compound & space group & case & functional & remark & result \\
\hline
Ta (elemental tantalum) & Im-3m & bismuth diffusion by exchange with a vacancy, on the Ta sublattice, in a pair with one Ta vacancy & RPBE on r²SCAN geometries & not checked against measurements & migration barrier (in all three dimensions) 1.03 eV; top of the highest hop in which the guest moves (above the lowest guest-vacancy pair) 0.38 eV; solute-vacancy binding energy (positive if they attract) 0.59 eV \\
diamond (carbon) & - & nearest-neighbor H_i–Vac_C pair, charge -2, Cs symmetry, local vibrational mode: the highest of 2, mainly a stretch of C-H & r2SCAN & may depend on the cell's size and k-points; rough, as the stretch pulls hard on its neighbours & harmonic wavenumber 2782 cm-1; harmonic wavenumber (D in place of the defect's H) 2052 cm-1; harmonic wavenumber (¹³C in place of ¹²C at a C 1.10 Å from the defect's H) 2774 cm-1 \\
diamond cubic Si & Fd-3m & C on Si's site next to In on Si's site, charge 0, spin 1/2, about Cs symmetry, nucleus: Si with 4 Si at 2.36 Å, 3.78 Å from the atom with the most spin, mean of 2 alike, the higher in isotropic coupling's size of 2 such & DD-PBE0 on HSE06 geometries & the cell is far too small for this state & net spin on the atom (in its Voronoi cell) 0.020 electrons \\
β-Si3N4(0001) termination carrying 6.0 NH2 + 6.0 NH per nm² & - & N atom (in a molecule with no bond to the surface; bonded to 2 C and Zr; accepting an H bond from N; one of 4 alike) of intact adsorbed Zr(NMe2)4, surface coverage 0.67 nm⁻² & r²SCAN ΔSCF on r²SCAN+rVV10 geometries & not checked against measurements & core-level N 1s binding-energy shift (relative to N bonded to 2 C and Zr in gaseous Zr(NMe2)4) -0.69 eV; initial-state part of the N 1s shift (relative to N bonded to 2 C and Zr in gaseous Zr(NMe2)4) 0.14 eV; final-state (screening) part of the N 1s shift (relative to N bonded to 2 C and Zr in gaseous Zr(NMe2)4) -0.83 eV \\
a-InGaZnO4 cooled at a rate of 3 × 10¹² K/s & - & In atom (bonded to 4 O and 1 H; to 4 O without the defect; 1.85 Å from the defect) at an O vacancy with one H 2.4 Å away (charge -1; as H on metal; the missing O was bonded to 2 Ga and 1 Zn; the metals nearest to the vacant site are Zn at 1.4 Å, Ga at 1.4 Å, Ga at 2.0 Å, Zn at 3.4 Å and Zn at 3.7 Å) & r2SCAN & not checked against measurements; a learned potential made the glass; it may ionize in a larger cell; metals trap two of the electrons, and in HSE06 such forms are almost never as stable as charge +1; without the cell's charged background, about 0.2 eV higher per unit of positive charge; with the core hole its sign may differ & initial-state In 1s binding-energy shift (relative to its element's mean in the defect-free film) 0.14 eV; initial-state In 1s binding-energy shift (relative to the same atom without the defect) -0.47 eV \\
IrSi (iridium monosilicide) & Pnma & Be_Ir center, element-rich limits at μi = μi(pure element) or where a vacancy formation energy reaches zero, other compounds neglected & optB86b-vdW on r²SCAN geometries & not checked against measurements & solution energy (Ir-rich, Be from bulk Be) 0.89 eV; solution energy (Si-rich, Be from bulk Be) -0.41 eV \\
OH-terminated m-HfO2(-111) (terminal OH: 2.3 nm⁻², bridging OH: 2.3 nm⁻²) & - & C atom (in C16H40N4Ta; bonded to 2 H, N and C; one of 6 alike) of reacted Ta(NtBu)(NEt2)3 (turned into C16H40N4Ta (with H from the slab, on O)), surface coverage 0.57 nm⁻² & PBEsol ΔSCF on r²SCAN+rVV10 geometries & not checked against measurements; other products may be lower & core-level C 1s binding-energy shift (relative to C bonded to 2 H, N and C in gaseous Ta(NtBu)(NEt2)3, a mean over 6 such atoms) -0.51 eV \\
single-layer NbOI2 with the NbOI2 structure & - & biaxial strain ε = +4%, uniform polarization switching, fixed cell & PBEsol & not checked against measurements & switching barrier 105.78 meV per 8-atom cell \\
SiC (carborundum) & F-43m & chromium replacing silicon at the carbon core of the Lomer edge dislocation, Burgers vector 1/2⟨110⟩, line along ⟨110⟩, glide plane (001), core structure: 5/7 ring, one defect per 12.3 Å of line & r2SCAN & the crystal between the cell's cores is strongly sheared & distance from Cr to its nearest atom (at the core, charge 0) 2.00 Å; Löwdin charge of Cr (at the core, charge 0) 1.14 e; Hirshfeld moment of Cr (at the core, charge 0) 2.19 μB; distance of its best site from the core's centre (charge 0) 3.1 Å; excess Voronoi volume of its best site in the clean core (charge 0) 19.8 % \\
intermetallic Ni2Al3 & P-3m1 & interstitial bromine diffusion, resting configuration: Br substituting for Ni, displaced Ni atom pushed off its site, minimum-diffusivity direction [001] & RPBE + harmonic transition-state theory on rescaled r²SCAN geometries and vibrations & not checked against measurements; the lowest interstitial has a host atom off its site, which may take a high barrier to reach; one saddle of the network is mostly a move of host atoms, with an assumed prefactor; most of the impurity would be trapped at vacancies, so a measured diffusivity would be lower; reaching this path from the most stable site may cost more & log10 of the diffusivity in m²/s (100 °C) -39.6; log10 of the diffusivity in m²/s (400 °C) -24.6; log10 of the diffusivity in m²/s (800 °C) -17.6; activation energy of diffusion (Arrhenius slope at 400 °C) 2.50 eV; log10 of the diffusion prefactor D0 in m²/s (400 °C) -5.9 \\
polar orthorhombic (Pca21) Hf0.5Zr0.5O2 with Sc on 12.5% of the cation sites and Mo on 6.25% of the cation sites & - & cell and ions relaxed to zero stress, single Hf13Zr13Sc4Mo2O64 SQS cell, single-domain state, 1 along the long axis, 3 along P measured from the fluorite phase & r2SCAN & not checked against measurements & piezoelectric constant e33 -1.80 C/m²; piezoelectric constant e31 -2.84 C/m²; piezoelectric constant e32 -1.99 C/m²; piezoelectric constant e15 -0.50 C/m²; piezoelectric constant e24 0.57 C/m² \\
bilayer of GaSe-type GaInTe2 (Te-In-Ga-Te from the bottom) on GaSe-type GaInTe2 (Te-Ga-In-Te from the bottom) sliding from AbbA BaaB to AbbA CbbC stacking & - & stacking sequence read from the bottom up, capital letters denote anions & LDA & not checked against measurements & lattice constant (fixed at the lone layer's) 4.118 Å; sliding barrier (out of AbbA BaaB stacking) 23.85 meV per unit cell; sliding barrier per area (out of AbbA BaaB stacking) 1.624 meV/Å²; sliding barrier (out of AbbA CbbC stacking) 22.87 meV per unit cell; peak interlayer shear stress (out of AbbA BaaB stacking) 323 MPa \\
a-HfO2/a-In3GaZn2O8 stack & - & O vacancy with added NH (charge +6; 0.7 Å into the amorphous In3GaZn2O8 from the interface; nearest its centre are H at 1.2 Å, N at 1.2 Å and O at 1.3 Å) in a stack & PBEsol on HSE06 geometries & atoms' shifts narrowly missed their lab check; one small model of the interface; includes a wider rearrangement of the stack; atoms move off their sites; the passivant doesn't stay bonded at the defect; a lower structure may be missing & initial-state Hf 4f binding-energy shift caused by the defect (one atom 3.4 Å from the defect's centre) 0.83 eV; initial-state O 1s binding-energy shift caused by the defect (one atom 3.4 Å from the defect's centre) 0.68 eV; initial-state O 1s binding-energy shift caused by the defect (one atom 3.5 Å from the defect's centre) 0.64 eV; initial-state Hf 4f binding-energy shift caused by the defect (one atom 3.5 Å from the defect's centre) 0.60 eV; initial-state O 1s binding-energy shift caused by the defect (one atom 3.7 Å from the defect's centre) 0.84 eV \\
intermetallic ScAl & Pm-3m & Cu_Sc center & r2SCAN & not checked against measurements; may not be converged with the cell's size & solution energy (against bulk Cu and bulk Sc) 0.86 eV \\
ZnO in the flat-layer P6_3/mmc-type hexagonal structure (planarity imposed), 25% of cation sites occupied by Be & - & wz (0001) in-plane lattice, ε∥ = -2%, 1 SQS, Zn36Be12O48 & r²SCAN+rVV10 & - & effective coordination number of Zn 3.5; mean bond length of Zn 1.900 Å; effective coordination number of Be 3.0; mean bond length of Be 1.542 Å; effective coordination number of O 2.6; mean bond length of O 1.727 Å \\
hydroxylated (0001) surface of wurtzite-type ZnO, bearing 5.6 bridging OH groups per square nanometre & - & reaction O-InMe(dmp)* + H2O → O-In(OH)(dmp)* + CH4 (co-reactant's ligand exchange; following O-H* + InMe2(dmp) → O-InMe(dmp)* + CH4; the grafted In is bonded to one O and one OH of the surface; dmp = 3-dimethylaminopropyl), 1.08 nm² surface cell & transition-state theory on ωB97M-V//r²SCAN+rVV10 & r2SCAN+rVV10 missed its lab check on barriers; a higher saddle may lie on the way; other bonds change too; the polar slab has an unscreened field; the reference surface relaxed to a lower form & log10 of the rate constant of crossing the barrier in s⁻¹ (from the adsorbed state, 400 °C) 2.0 \\
Co (cobalt metal) & Fm-3m & bound vacancy–sulfur pair, ferromagnetic, S with 12 Co neighbors & r²SCAN on rescaled RPBE geometries & not checked against measurements; it has a very soft mode at the vacancy, so its vibrations are rough; this functional tends to overestimate metals' moments & binding energy of interstitial S to the vacancy (positive if they attract, with zero-point energy from RPBE) 3.62 eV \\
amorphous oxide with a metal composition of In:Ga:Zn = 3:1:1 & - & In atom (bonded to 6 O; 3.71 Å from the defect) (the higher in coupling of 2 such) at an O vacancy holding one H (charge -1; as H on metal; the missing O was bonded to 2 In, 1 Ga and 1 Zn; nearest metals Zn at 2.0 Å, Ga at 2.1 Å, In at 2.3 Å, In at 2.5 Å and In at 3.2 Å) & LAK on r²SCAN geometries & such values missed their lab check, which had only other elements; a learned potential made the glass; it may ionize in a larger cell; metals trap two of the electrons, and in HSE06 such forms are almost never as stable as charge +1 & quadrupole coupling C_Q of ¹¹⁵In 211 MHz \\
diamond-cubic Ge & Fd-3m & Bi on Ge's site next to P on Ge's site, net spin 1 μB at charge +1 and 0 μB at charge 0 & r2SCAN & one charge is never the lowest (negative U); it has rearranged away from the named sites; one vibration describes it poorly; from an extrapolated curve; such values missed their lab check & Huang Rhys factor (charge +1, from the geometry of charge 0) 42; Huang Rhys factor (charge 0, from the geometry of charge +1) 23 \\
interstitial O atom in the vicinity of the a-ZrO2/a-Al2O3 interface & - & amorphous ZrO2 layer, 3.2 Å away from interface 2, bonded to 2 oxygen when the charge is +2 and to 3 zirconium when it is -2 & TASK & one site in one model; the glass itself may hold the carrier; its depth differs with its charge; the same calculation in HSE06 missed its lab check & transition level above valence band of amorphous ZrO2 (+2/+1) 0.72 eV \\
amorphous oxide with a metal composition of In:Ga:Zn = 1:3:6 & - & O atom (bonded to 1 In and 2 Zn; 2.92 Å from the defect) at interstitial H (charge -1; as H on metal; nearest metals Zn at 1.6 Å, Zn at 1.7 Å, Zn at 2.9 Å, Zn at 3.1 Å and Zn at 3.2 Å) & r2SCAN & not checked against measurements; a learned potential made the glass; usually not the lowest form at this charge; includes a lasting rearrangement of the glass; without the cell's charged background, about 0.2 eV higher per unit of positive charge; with the core hole its sign may differ & initial-state O 1s binding-energy shift (relative to its element's mean in the defect-free film) -0.31 eV; initial-state O 1s binding-energy shift (relative to the same atom without the defect) -0.09 eV \\
Sb on the Si site at the coincidence interface between the (110) face of tetragonal MoSi2 and two graphene layers & - & solute density one per 0.71 nm², 4:13 coincidence cell, 13.9° rotation, graphene strained by 2.1% and 1.8% & RPBE+D4 & the same calculation in r2SCAN missed its lab check; an idealized interface, with no sites tried inside the graphene & Rice-Wang change in the work of separation per solute atom (negative if embrittling) (solute on the MoSi2 fracture surface) -0.61 eV \\
N on O's site near the interface of SiO2 on the polar faces of GaN & - & 1.3 Å into the amorphous SiO2 from interface 1, the Ga face, (0001), of GaN against SiO2, at a site bonded to 1 Ga + 1 Si & r2SCAN & one site in one model; the same calculation in HSE06 missed its lab check & effective correlation energy U (charge 0) 1.07 eV \\
uncovered (100) face of copper & - & C atom (bonded to 2 C and N, and to Cu of the surface) of intact adsorbed aniline, surface coverage 0.99 nm⁻² & RPBE ΔSCF on r²SCAN+rVV10 geometries & its lab check passed, but had no case like this & core-level C 1s binding energy (from the Fermi level, calibrated to one measured line) 285.73 eV \\
C-type yttrium sesquioxide & - & Sb_Y center, charge -3, spin 1/2, on the Y site with 6 O at a mean 2.28 Å, about C2 symmetry, nucleus: Y with 6 O at 2.15 to 2.36 Å, 3.67 Å from the atom with the most spin, mean of 2 alike & PBEsol on HSE06 geometries & this charge is never the stable one; the isotropic part lacks core polarization & isotropic ⁸⁹Y hyperfine coupling a -3.15 MHz; axial ⁸⁹Y hyperfine coupling b (A∥ = a + 2b) -0.96 MHz \\
reaction Ni(acac)2* → Ni(acac)* + acac* on Ni/Si-terminated NiSi(111) precovered with 5.2 Cl per nm² & - & 1.54 nm² cell, acac: acetylacetonate & r²SCAN+rVV10//rev-vdW-DF2 & the same calculation in rev-vdW-DF2 missed its lab check on clean surfaces' barriers; the layer rearranges into a higher form than its reference, and a lower one may exist; the search may have missed a lower arrangement of the layer; a lower path may have been missed; the saddle is mainly another motion than the bond's breaking; DFT didn't follow the whole path & activation barrier from the adsorbed reactant 0.42 eV \\
orthorhombic (Pca2_1) Hf0.5Zr0.5O2(001) ferroelectric capacitor with O-terminated RuO2(100) electrodes at zero bias & - & 8 cation planes thick, ordered alloy, rutile RuO2 strained to fit the film, abrupt single-domain model, polarization counted from cubic fluorite, with 1/2 O removed for each outermost cation at its top interface, polarized toward the top interface, polarity named as it started, at the interface that the polarization points away from & r²SCAN+rVV10 & not checked against measurements; the film didn't stay uniform, so its phase and any polarization are only the starting ones; the relaxation didn't fully converge; an electrode reconstructed; the film reconstructed here & areal density of contacts from the film's O to the electrode's Ru 7.6 per nm²; shortest length of contacts from the film's O to the electrode's Ru 1.91 Å; mean length of contacts from the film's O to the electrode's Ru 2.00 Å; areal density of contacts from the film's Zr to the electrode's O 3.8 per nm²; shortest length of contacts from the film's Zr to the electrode's O 2.05 Å; mean length of contacts from the film's Zr to the electrode's O 2.10 Å \\
SiH3CH3(ads) → SiH2CH3(ads) + H(ads) over Cp-precovered (1.9 per nm²) Co/Si-terminated CoSi(100) & - & surface cell area 1.56 nm² & harmonic transition-state theory on RPBE//rev-vdW-DF2 & it may split as it lands & log10 of the forward rate constant in s⁻¹ (200 °C) 11.4; log10 of the forward rate constant in s⁻¹ (300 °C) 11.7; log10 of the forward rate constant in s⁻¹ (400 °C) 11.9 \\
orthorhombic (Pca2_1) HfO2(001) ferroelectric capacitor with N-terminated HfN(111) electrodes at zero bias & - & film thickness 8 cation planes, misfit strain taken up by rock-salt HfN, sharp interfaces, no domain walls, P measured from cubic fluorite & RPBE on r²SCAN+rVV10 geometries & the same calculation in r2SCAN+rVV10 missed its lab check; the electrode is strained by up to 5.8%; an electrode reconstructed; includes any change in the interface's bonding & change in the electron barrier on polarization switching (pointing away from the electrode minus toward it) -0.30 eV \\
a free-standing (110) film of 6 cation layers cut from tetragonal (P42/nmc) ZrO2 & - & indexed on a 3.6 × 3.6 × 5.2 Å cell, with 1 × (O added as a peroxide) on each face per 26 Å² cell & r²SCAN+rVV10 & not checked against measurements; the bare film is only metastable; it may have no barrier to the lower form; only metastable & energy change from the bare film (per O added as a peroxide, taking up O2, negative if favorable) -0.243 eV; change in ionisation energy from the bare film (from the bulk band edge, mean of both faces) 0.00 eV \\
amorphous In-Ga oxide (In:Ga = 1:1) & - & O atom (neighbours Ga at 1.86 Å (which has 4 O), Ga at 1.96 Å (4 O), In at 2.06 Å (6 O); 3.01 Å from the defect) at an O vacancy with one H 2.1 Å away (charge -1; as H on metal; the missing O was bonded to 2 In and 1 Ga; the metals nearest to the vacant site are Ga at 1.6 Å, In at 2.0 Å, In at 2.2 Å, In at 3.7 Å and Ga at 3.7 Å) & r²SCAN ΔSCF & not checked against measurements; a learned potential made the glass; it may ionize in a larger cell; metals trap two of the electrons, and in HSE06 such forms are almost never as stable as charge +1; without the cell's charged background, about 0.2 eV higher per unit of positive charge & core-level O 1s binding-energy shift (relative to its element's mean in the defect-free film) -0.50 eV \\
polar orthorhombic (Pca21) HfO2 with Sc on 3.12% of the cation sites and V on 3.12% of the cation sites & - & fully relaxed, single Hf30ScVO64 SQS & PBEsol & - & mean static permittivity (at fixed strain) 25.6; static permittivity along the long axis a (at fixed strain) 24.1; static permittivity along b (at fixed strain) 26.8; static permittivity along the polar axis c (at fixed strain) 25.9 \\